Simulation summary

Crystal & System & Theory & Remark & ΔE$_{ads}$ relative to the clean surface (positive = weaker adsorption) [eV] \\
\hline
CH$_3$O adsorbed on Ru(10$\bar{1}$5) precovered with 1.2 chd per nm² & 1.69 nm² cell, chd: 1,3-cyclohexadiene & r2SCAN+rVV10//rev-vdW-DF2 & the same calculation in rev-vdW-DF2 missed its lab check on clean surfaces; the clean surface's cell may differ in width & 0.13 \\